Calculated properties

## Ti(N(CH3)2)2Cl2 adsorbed on Si/Ti-terminated Ti5Si3(0001)
detailed balance with unit sticking on RPBE//rev-vdW-DF2 results
remark: the same calculation in rev-vdW-DF2 missed its lab check on binding energies
log10 of the desorption rate constant in s⁻¹ (200 °C): 9.3
log10 of the desorption rate constant in s⁻¹ (300 °C): 11.3
log10 of the desorption rate constant in s⁻¹ (400 °C): 12.7

## amorphous indium zinc oxide with an atomic In:Zn ratio of 1:5, Zn atom (bonded to 4 O; 3.27 Å from the defect) at an O vacancy (charge 0; the missing O was bonded to 4 Zn; nearest metals Zn at 1.7 Å, Zn at 1.8 Å, Zn at 1.9 Å, Zn at 2.1 Å and Zn at 3.2 Å)
r²SCAN results
remark: not checked against measurements; a learned potential made the glass; it may ionize in a larger cell; with the core hole its sign may differ
initial-state Zn 1s binding-energy shift (relative to its element's mean in the defect-free film): 0.28 eV
initial-state Zn 1s binding-energy shift (relative to the same atom without the defect): 0.05 eV

## diamond cubic silicon, defect pair of substitutional platinum and substitutional sulfur, net spin 0 μB at charge +2 and 1 μB at charge +1
HSE results
transition level above valence band (+2/+1): 0.29 eV
transition level below conduction band (+2/+1): 0.85 eV

## Si-centred dangling bond with mixed Si₂Ge back-bonding in HfO2/SiO2/Si0.75Ge0.25(001) strained to Si, 0.4 Å into the Si0.75Ge0.25 from interface 1, the upper (001) face of Si0.75Ge0.25 against SiO2, total charge -1, reaction: Si-H → H in one of that atom's back bonds
HISS results
remark: one path at one site in one model; the bonds that change differ from those named; the same calculation in HSE06 missed its lab check
reverse barrier: 0.37 eV